[BEEF-vdW] Pt4SSe7 (P3m1, no. 156), neutral Se monovacancy (VSe) (site 4 of 7), simulation box of 36 atoms: DOS near E_F (about ±0.4 eV) = 0.252 states/eV per atom
[r²SCAN] PtPb2 (I4/mcm, no. 140): average volume per atom = 23.8 Å³ per atom
[HSE06] MgCdSeTe (I212121, no. 24) (remark: doubtful: it includes the strain energy of another functional's geometry): formation energy from the elements = -0.94 eV per atom
[TASK] calcium hexafluorotitanate (C2/m, no. 12), (100) facet, film thickness 12.3 Å: VBM depth below vacuum = 9.80 eV
[r²SCAN] La3Au3Sb4 (I-43d, no. 220), Ag dopant on an Au site (AgAu), on 1 of 12 sublattice sites: unit-cell edge length a = 10.21 Å, average nearest-neighbor distance at the 8-coordinate dopant site = 2.998 Å, atomic volume change ΔΩ/Ω_0 = 0.075 %
[SevenNet-0 (machine-learned potential)] YScCu2O2TeSe (Imm2, no. 44): formation energy from the elements = -1.83 eV per atom
[r²SCAN] Au8Cu7Mo (Fmmm, no. 69), two dopants in close proximity: shortest Mo–Mo distance = 2.302 Å
[PBEsol] Mg3Zn2SSe4 (C2, no. 5): bulk modulus B = 56 GPa
[PBEsol] Sr3CaS4 (P4/mmm, no. 123), (110) facet, film thickness 11.8 Å: conduction band minimum below the vacuum level = 2.27 eV
[PET-OMat-S (machine-learned potential)] TiNiAl6 (C2/m), (010) surface, 5.9 Å film: specific surface energy = 1.28 J/m^2
[r²SCAN] Cu6InSn (P-6m2, no. 187), (11-20) facet, film thickness 8.1 Å: specific surface energy = 1.13 J/m^2
[r²SCAN] copper(II) tantalate (Immm, no. 71), Sn dopant on a Ta site (SnTa), on 1 of 8 sublattice sites: unit-cell edge length a = 7.437 Å, lattice parameter b = 7.537 Å, length of lattice vector c = 7.603 Å, average nearest-neighbor distance at the 6-coordinate dopant site = 2.051 Å, atomic volume change ΔΩ/Ω_0 = 0.174 %
[r²SCAN] Y3Ru2Au (P4/mmm, no. 123), Cu dopant on an Au site (CuAu), on 1 of 4 sublattice sites: ΔE_sub = 1.42 eV
[r²SCAN] Tl3OAt (P63/mmc, no. 194), (10-10) facet, film thickness 12.4 Å: conduction band minimum below the vacuum level = 3.30 eV
[PBEsol] Rh2Ni2AsP (P4mm, no. 99), Sb dopant on an As site (SbAs), on 1 of 4 sublattice sites: DOS near E_F (about ±0.4 eV) = 0.241 states/eV per atom
[r²SCAN] CuAgGeS3 (P1): mixing energy relative to Cu2GeS3 and Ag2GeS3 in the Imm2 structure = 0.177 meV per atom